First-principles data

With AM05, we obtain for TaNbC [Pmc21] (remark: doubtful: it includes the strain energy of another functional's geometry) an excess enthalpy over a mechanical mixture of Pnma Nb$_{2}$C and Pnma Ta$_{2}$C of -0.388 meV per atom.